DFT results

Task: estimate the rev-vdW-DF2 result for the surface reaction CH₂CH_ads → C₂H₂_ads + H_ads on single-crystal Cu(111) (remark: not checked against measurements).
Answer: reaction energy (each species adsorbed separately) 0.03 eV

Task: estimate the ωB97M-V//ωB97X-D3(BJ) result for gaseous ZrCl4 (name: zirconium tetrachloride).
Answer: change in the cation's energy on relaxing from the neutral's geometry -0.71 eV and change in the anion's energy on relaxing from the neutral's geometry -0.57 eV

Q: What does PBEsol ΔSCF on r2SCAN+rVV10 geometries give for a surface Al atom (bonded to 6 Ni and 4 Al, and to Br of the adsorbate; level with the adsorbate-free surface's top heavy atom) beside adsorbed atomic Br on bare NiAl(110) (coverage 1.08 per nm²) (remark: its lab check passed, but had no case like this)?
A: The core-level Al 2p3/2 binding-energy shift (relative to the substrate's own line) is 0.38 eV.

Task: estimate the LAK on r2SCAN geometries result for a Ga atom (bonded to 4 O; 3.71 Å from the defect) at an O vacancy holding two H (charge 0; as two H on metals; the missing O was bonded to 1 In and 2 Ga; nearest metals Ga at 2.1 Å, Ga at 2.4 Å, In at 2.5 Å, Ga at 2.9 Å and Ga at 3.3 Å) in amorphous In-Ga-Zn oxide (In:Ga:Zn = 1:4:1) (remark: such values missed their lab check; a learned potential made the glass).
Answer: quadrupole coupling C_Q of ⁷¹Ga 9.2 MHz

Task: estimate the rev-vdW-DF2 result for Ru(CH2C(CH)CH2)(CO)3 adsorbed on Ru(0001) (remark: a ligand is bound by another atom than usual).
Answer: net Bader charge on the adsorbate -1.23 e, work function change on adsorption (one adsorbate per 1.59 nm²) -0.03 eV and highest harmonic wavenumber of the adsorbate 3064 cm-1

Q: What does HSE06 ΔSCF on r2SCAN+rVV10 geometries give for a Cl atom (in Cl3MoO; bonded to Mo; accepting an H bond from O; one of 3 alike) of the adsorbed product of the step O-H* + MoOCl4 → O-MoOCl3* + HCl on hydroxylated (0001) surface of α-Al₂O₃ with a bridging OH density of 15.3 nm⁻² (coverage 0.73 per nm²) (remark: not checked against measurements; the product may have lower forms)?
A: The core-level Cl 2p3/2 binding-energy shift (relative to Cl bonded to Mo in gaseous MoOCl4) is -3.74 eV.

Q: What does RPBE-D3//r2SCAN+rVV10 give for GaCl3 adsorbed on hydroxylated anatase TiO2(001), with 4.7 terminal OH per nm² (coverage 0.78 per nm², intact) (remark: not checked against measurements; the real surface's reconstruction is left out; counts from the monomer, though the vapour can be largely dimers)?
A: The adsorption energy (negative if bound) is -1.47 eV.

Task: estimate the RPBE-D3//r2SCAN+rVV10 result for RuCp2 adsorbed on dried amorphous SiO2, with strained, exposed Si and 1.4 free OH per nm² (coverage 0.69 per nm², intact) (remark: the same calculation in r2SCAN+rVV10 missed its lab check; one small patch, and a learned potential made the glass; the surface is metastable, as it has a lower form).
Answer: adsorption energy (negative if bound) -0.75 eV

Task: estimate the r2SCAN+rVV10 result for wurtzite-structure Al₀.₇₅Sc₀.₂₅N with 6.25% anion-site occupancy by oxygen and 2.08% charge-compensating metal-site vacancies ((0001) film at +3% biaxial strain, one quasi-random Al35Sc12N45O3 cell) (remark: not checked against measurements).
Answer: lattice constant a 3.318 Å and lattice constant c 4.838 Å

Q: What does ωB97M-V/SMD//B3LYP-D4 give for the first transition state in the aqueous cleavage of the Si-Si bond of SiH(OH)-SiH2 in the ring SiH(OH)(SiH2)4 (a cluster model of amorphous silicon) by OH⁻ (3 further explicit waters, etchant at 1 mol/L, direct path with no adduct; at this point: Si-O forms, Si-Si breaks and H transfer)?
A: The Si-Si Wiberg bond order (bond to the leaving group) is 0.86, the intrinsic atomic orbital charge on the central Si is 0.80 e, the intrinsic atomic orbital charge on the leaving Si is 0.08 e and the Si-O Wiberg bond order (forming bond) is 0.20.

Q: What does PBE0-D3(BJ) on r2SCAN+rVV10 geometries give for one Ne atom in organosilicate glass (SiCOH) with CH3/Si = 1/3 (Si₃₀C₁₀O₅₅H₃₀ model) (at one cell's lowest site, centred 2.84 Å from the nearest atom of the undisturbed glass, closest contact Ne to H 2.84 Å) (remark: not checked against measurements; the glass is a bond-switching model)?
A: The solution energy (from the free gas, negative if bound) is -0.08 eV.

Q: What does HISS give for a phosphorus dopant on an oxygen site in monoclinic indium gallium zinc oxide InGaZnO₄ (P2/m) (with its cations ordered, on the O site with 3 In + 1 Zn neighbours at a mean 2.12 Å, net spin 1 μB at charge +4 and 0 μB at charge +3) (remark: it has rearranged away from the named sites; one charge is never the lowest (negative U); an unsure charge correction; one vibration describes it poorly; such values missed their lab check)?
A: The Huang Rhys factor (charge +4, from the geometry of charge +3) is 63, the effective phonon energy (charge +4, along the +4/+3 configuration coordinate) is 20 meV, the Huang Rhys factor (charge +3, from the geometry of charge +4) is 49, the effective phonon energy (charge +3, along the +4/+3 configuration coordinate) is 20 meV and the emission width at 0 K (hole capture at charge +3) is 0.42 eV.

Q: What does PBEsol give for off-center C on the Cu site in trigonal intermetallic Cu₂Al₃ (P-3m1) (remark: not checked against measurements; may depend on the cell's size)?
A: The formation energy relative to that of C's most stable site (extreme Cu-rich limit, where a native defect costs no energy) is 0.00 eV, the formation energy relative to that of C's most stable site (extreme Al-rich limit, where a native defect costs no energy) is 0.00 eV and the formation energy relative to that of C's most stable site (chemical potentials midway between their two extremes) is 0.00 eV.

Task: estimate the HSE06 result for polar orthorhombic (Pca21) HfO2 with Ti on 12.5% of the cation sites (stress-free, one quasi-random Hf28Ti4O64 cell) (remark: not checked against measurements).
Answer: mean optical permittivity 4.59

Task: estimate the rev-vdW-DF2 result for Ir(cyclo[C(CHCH3)CHCHCHCH])(cod) adsorbed on Al/Ir-terminated IrAl(110) (cod: 1,5-cyclooctadiene).
Answer: shortest bond from adsorbate Ir to surface Al 2.46 Å, shortest bond from adsorbate Ir to surface Ir 2.94 Å, shortest bond from adsorbate C to surface Ir 2.21 Å, shortest bond from adsorbate C to surface Al 2.32 Å, longest C-C bond length within the adsorbate 1.55 Å and longest Ir-C bond length within the adsorbate 2.31 Å

Task: estimate the PBE0-D4//rev-vdW-DF2 result for bulk solid Rh₄F₂₀ (molecular crystal, space group P21/c, 2 formula units per primitive cell) (remark: the same calculation in rev-vdW-DF2 missed its lab check on differences between like compounds; melting and decomposition are ignored; the crystal's vibrations may need more k-points; a free molecule has an imaginary mode; a free molecule's electronic state is unsure).
Answer: log10 of the vapor pressure in Pa (25 °C) 0.4, log10 of the vapor pressure in Pa (50 °C) 1.8, log10 of the vapor pressure in Pa (100 °C) 3.9, log10 of the vapor pressure in Pa (150 °C) 5.6 and sublimation temperature at a vapor pressure of 1 Torr 330 K